First-principles data

We ran RPBE ΔSCF on r2SCAN+rVV10 geometries on a C atom (in a molecule with no bond to the surface; bonded to 3 H and Si; one of 3 alike) of intact adsorbed SiMe3(NEt2) on H-covered Ru(0001) (θ = 1 ML, fcc sites) (coverage 0.99 × 10¹⁴ cm⁻²) (remark: its lab check passed, but had no case like this; at best metastable, as a reacted form is lower; the hole is probably overscreened in this small cell; a charge-transfer final state, so the main line may lie higher) and found that its C 1s core-level binding energy relative to E_F (calibrated against one experimental peak) is 284.46 eV. We ran PBEsol ΔSCF on r2SCAN+rVV10 geometries on a C atom (in CH3; bonded to 3 H, and to Si of the surface) of reacted InMe3 (split into C2H7InO (with OH from the slab, with no bond to the surface) and CH3 (on Si)) on (111) face of silicon in which each topmost atom carries one OH (coverage 0.87 × 10¹⁴ cm⁻²) (remark: its lab check passed, but had no case like this; an idealized termination; other products may be lower) and found that its C 1s BE (vs. E_vac of the adsorbate-free surface, one-point calibration to experiment) is 288.42 eV. We ran HSE06 ΔSCF on r2SCAN+rVV10 geometries on a C atom (in C3H9Si; bonded to 3 H and Si; C-Si 1.87 Å; one of 2 alike) of reacted SiMe3Cl (split into C3H9Si (on O) and Cl (on Y)) on bixbyite-phase Y2O3 (111) surface after fluorination (3.1 × 10¹⁴ bridging F atoms/cm²) (coverage 0.52 × 10¹⁴ cm⁻²) (remark: its lab check passed, but had no case like this; other products may be lower) and found that its C 1s BE (vs. E_vac of the adsorbate-free surface, one-point calibration to experiment) is 289.44 eV. We ran r2SCAN ΔSCF on r2SCAN+rVV10 geometries on a C atom (in CH3; bonded to 3 H, and to 3 Co of the surface) of reacted ZnMe2 (split into CH3Zn (on Co) and CH3 (on Co)) on adsorbate-free Co(0001) (coverage 1.19 × 10¹⁴ cm⁻²) (remark: its lab check passed, but had no case like this; other products may be lower) and found that its C 1s core-level binding energy relative to E_F (calibrated against one experimental peak) is 283.74 eV. When a C atom (in C5HF6O2; bonded to O and 2 C) of reacted hexafluoroacetylacetone (enol) (split into C5HF6O2 (on Ga and N) and H (on N)) on clean (10-10) surface of GaN (coverage 1.01 × 10¹⁴ cm⁻²) is calculated with r2SCAN ΔSCF on r2SCAN+rVV10 geometries (remark: its lab check passed, but had no case like this; other products may be lower), the C 1s BE (vs. E_vac of the adsorbate-free surface, one-point calibration to experiment) is 291.77 eV. When a C atom (bonded to 3 H and In; one of 3 alike) of intact adsorbed InMe3 on a-Si2N2O whose surface holds 1.7 NH2, 3.4 OH and 3.4 NH per nm² (coverage 0.85 × 10¹⁴ cm⁻²) is calculated with HSE06 ΔSCF on r2SCAN+rVV10 geometries (remark: its lab check passed, but had no case like this; one small patch, and a learned potential made the glass; the surface is metastable, as it has a lower form), the C 1s BE (vs. E_vac of the adsorbate-free surface, one-point calibration to experiment) is 288.18 eV. When a C atom (in C2H5; bonded to 3 H and C) of reacted GaEt3 (split into C4H10Ga (on O) and C2H5 (on Ga)) on clean (010) surface of β-Ga2O3 (coverage 0.73 × 10¹⁴ cm⁻²) is calculated with PBEsol ΔSCF on r2SCAN+rVV10 geometries (remark: its lab check passed, but had no case like this; the surface is metastable, as it has a lower form; other products may be lower), the C 1s BE (vs. E_vac of the adsorbate-free surface, one-point calibration to experiment) is 290.48 eV. We ran HSE06 ΔSCF on r2SCAN+rVV10 geometries on a C atom (bonded to H, 2 C and Co; one of 5 alike) of intact adsorbed CoCp(CO)2 on monoclinic HfO2(-111) fluorinated to 18.3 F atoms/nm² (coverage 0.76 × 10¹⁴ cm⁻²) (remark: its lab check passed, but had no case like this; the surface is metastable, as it has a lower form; a bond of the surface opens) and found that its C 1s BE (vs. E_vac of the adsorbate-free surface, one-point calibration to experiment) is 290.86 eV. When a C atom (bonded to 2 H, C and Si) of intact adsorbed (3-aminopropyl)triethoxysilane on hydroxylated (-111) face of monoclinic-phase ZrO2 bearing 4.5 bridging OH groups per square nanometer (coverage 0.75 × 10¹⁴ cm⁻²) is calculated with r2SCAN ΔSCF on r2SCAN+rVV10 geometries (remark: its lab check passed, but had no case like this; a bond of the surface opens), the C 1s BE (vs. E_vac of the adsorbate-free surface, one-point calibration to experiment) is 289.79 eV. When a C atom (bonded to O and Mo, and to 3 Ta of the surface; one of 4 alike) of intact adsorbed Mo(CO)6 on bare Ta(110) (coverage 0.81 per nm²) is calculated with r2SCAN ΔSCF on r2SCAN+rVV10 geometries (remark: its lab check passed, but had no case like this), the C 1s core-level binding energy relative to E_F (calibrated against one experimental peak) is 284.17 eV. We ran HSE06 ΔSCF on r2SCAN+rVV10 geometries on a C atom (in C5H5; bonded to H and 2 C; one of 3 alike) of reacted MgCp2 (turned into C10H10ClMg (with Cl from the slab, on Cl and Si)) on (100)-oriented Si0.5Ge0.5 in the 2×1 dimer reconstruction with one chemisorbed Cl at every dimer atom (coverage 0.82 × 10¹⁴ cm⁻²) (remark: its lab check passed, but had no case like this; one random arrangement of the alloy; other products may be lower; less sure, as electrons probably drifted into a level that the hole pulls down) and found that its C 1s BE (vs. E_vac of the adsorbate-free surface, one-point calibration to experiment) is 289.82 eV. When a C atom (bonded to 3 H and C) of intact adsorbed EtOH on amorphous Ta2O5 with a surface OH density of 4.7 nm⁻² (coverage 0.79 × 10¹⁴ cm⁻²) is calculated with PBEsol ΔSCF on r2SCAN+rVV10 geometries (remark: its lab check passed, but had no case like this; one small patch, and a learned potential made the glass; the surface is metastable, as it has a lower form), the C 1s BE (vs. E_vac of the adsorbate-free surface, one-point calibration to experiment) is 289.90 eV. When a C atom (in CO; bonded to O, and to 3 Cu of the surface) of the adsorbed product of the step W(CO)6 → W(CO)5* + CO* on bare Cu(111) (coverage 1.14 per nm²) is calculated with r2SCAN ΔSCF on r2SCAN+rVV10 geometries (remark: its lab check passed, but had no case like this; the product may have lower forms), the C 1s core-level binding energy relative to E_F (calibrated against one experimental peak) is 285.61 eV. We ran r2SCAN ΔSCF on r2SCAN+rVV10 geometries on a C atom (in a molecule with no bond to the surface; bonded to 2 H and 2 C; one of 2 alike) of intact adsorbed (1,3-cyclohexadiene)(methylcyclopentadienyl)iridium on α-cristobalite SiO2(101) with 4.9 single silanols per nm² (coverage 0.61 per nm²) (remark: its lab check passed, but had no case like this) and found that its C 1s BE (vs. E_vac of the adsorbate-free surface, one-point calibration to experiment) is 289.98 eV. We ran r2SCAN ΔSCF on r2SCAN+rVV10 geometries on a C atom (in CH3Al; bonded to 3 H and Al) of the adsorbed product of the step AlMe2* → AlMe* + Me* (earlier: AlMe3 monomer dissociates at its bond to Me) on clean wurtzite ZnO(10-10) (coverage 0.75 × 10¹⁴ cm⁻²) (remark: its lab check passed, but had no case like this; the product may have lower forms) and found that its C 1s BE (vs. E_vac of the adsorbate-free surface, one-point calibration to experiment) is 288.83 eV. When a C atom (bonded to N and 2 C; one of 2 alike) of intact adsorbed benzotriazole on TaN(100) (cubic, clean, distorted) (coverage 0.65 × 10¹⁴ cm⁻²) is calculated with RPBE ΔSCF on r2SCAN+rVV10 geometries (remark: its lab check passed, but had no case like this; the thin slab distorts; the surface is metastable, as it has a lower form; the slab is probably too thin, so it may be 0.4 eV off), the C 1s core-level binding energy relative to E_F (calibrated against one experimental peak) is 285.73 eV.